compound	symmetry	functional	remark	energy of mixing from MgY3O and MgIn3O in the Pm-3m structure [meV/atom]
tetragonal MgYIn₂O	P4/mmm	WC	doubtful: it includes the strain energy of another functional's geometry	-271.3